crystal	system	functional	remark	result
clean Mo(110)	GaCl3 adsorbed on a full inhibitor layer of butanethiol (bound by BuSH → C4H9S* + ½ H2; 5.9 per nm²), less one molecule per cell,, 1.54 nm² cell, gas at 10 Pa	transition-state theory on optB88-vdW//r²SCAN+rVV10	not checked against measurements; with estimated vibrations	log10(equilibrium coverage) of the molecularly adsorbed species at 250 °C, as a fraction of sites and with reactions neglected -7.8
the coincidence interface of C54 TiSi2(001) with N-terminated wurtzite AlN(000-1)	matched at 4:9 surface cells, rotated by 0.1°, AlN strained by 2.5% and 1.9%, with a the shortest axis and c the longest	r2SCAN meta-GGA	an idealized interface; a lower structure may exist	closest Si-Al contact distance between the two sides of the interface 2.66 Å; closest Si-N contact distance between the two sides of the interface 1.81 Å; closest Ti-Al contact distance between the two sides of the interface 2.98 Å; closest Ti-N contact distance between the two sides of the interface 2.06 Å
formation of Mo(CO)3* and NH3* from Mo(NH3)(CO)3* on the Mo/N-terminated (001) facet of β-phase Mo2N	-	harmonic transition-state theory on RPBE//rev-vdW-DF2	-	log₁₀ of the forward rate constant k_f (s⁻¹) at 200 °C 6.3; log₁₀ of the forward rate constant k_f (s⁻¹) at 300 °C 7.7; log₁₀ of the forward rate constant k_f (s⁻¹) at 400 °C 8.7
dissociation of adsorbed CCN into adsorbed C2 and an adsorbed N atom on Si-terminated MnP-type RhSi(011) (axes b < a < c)	-	harmonic transition-state theory on r²SCAN+rVV10//rev-vdW-DF2	the same calculation in rev-vdW-DF2 missed its lab check on barriers	log₁₀ of the forward rate constant k_f (s⁻¹) at 200 °C -14.3; log₁₀ of the forward rate constant k_f (s⁻¹) at 300 °C -9.6; log₁₀ of the forward rate constant k_f (s⁻¹) at 400 °C -6.2; 300 °C reverse rate constant per site at unit coverages, log10(k/s⁻¹) 0.9
densified glassy SiO2	one NH3 molecule, at one cell's lowest site, centred 2.12 Å from the nearest atom of the undisturbed glass, closest contact N to Si 1.92 Å, at rest	r²SCAN+rVV10	the glass is a bond-switching model	7th highest harmonic vibrational wavenumber of the guest in the rigid glass 840 cm^-1; 8th highest harmonic vibrational wavenumber of the guest in the rigid glass 800 cm^-1; 9th highest harmonic vibrational wavenumber of the guest in the rigid glass 510 cm^-1; 10th highest harmonic vibrational wavenumber of the guest in the rigid glass 320 cm^-1; 11th highest harmonic vibrational wavenumber of the guest in the rigid glass 250 cm^-1; 12th highest harmonic vibrational wavenumber of the guest in the rigid glass 200 cm^-1
HF adsorption on Si(100)-2×1 with a single H on each atom of every dimer	coverage 0.85 per nm², intact	ωB97M-V//r²SCAN+rVV10	not checked against measurements	E_ads (negative for stable adsorption) -0.21 eV
Al on In's site with added H near the interface of amorphous Al2O3 on bixbyite In2O3(001)	6.6 Å into the bixbyite In2O3 from interface 1	r2SCAN meta-GGA	one site in one model; shallow levels aren't counted	energetically favoured charge state throughout the energy gap of In2O3 in the bixbyite structure 1 e
polar orthorhombic (Pca21) HfO2 with In on 6.25% of the cation sites and Nb on 6.25% of the cation sites	stress-free, one quasi-random Hf28In2Nb2O64 cell, uniform polarization reversal with the polar and spacer layers swapping roles	r2SCAN meta-GGA	the same calculation in r2SCAN+rVV10 missed its lab check; real films switch at far lower fields	intrinsic E_c from the steepest slope of the path (forward) 18.8 MV/cm; E_c,int from the path's maximum slope, backward direction 18.0 MV/cm
BaSnO3 crystallizing in the ilmenite structure type	stress-free, space group R-3	r²SCAN+rVV10	not checked against measurements; the ilmenite-type cell's phonons weren't tested	smallest lattice constant 5.680 Å; second-longest unit-cell edge 5.680 Å; maximum lattice parameter 17.179 Å; formula-unit volume 80.01 Å^3; greatest distance of any atom from its ideal site 0.20 Å
gaseous Si(O)HMe	name: hydrido(methyl)oxosilicon	r²SCAN-D4//ωB97X-D3(BJ)	not checked against measurements	VIE 10.10 eV; EA_adiab 0.68 eV; first VDE of the corresponding monoanion 1.48 eV
gaseous SnBr3⁺	singlet, cation of: tin tribromide	ωB97X-D3(BJ)	-	net Hirshfeld charge on the Sn atom 0.71 e; Hirshfeld (stockholder) charge of each Br atom 0.10 e
ionizing collision of an electron with a free CClI molecule producing CCl + I⁺ + 2e	-	PBE0-D3(BJ)//ωB97X-D3(BJ)	-	reaction threshold energy from thermochemistry at 0 K 12.37 eV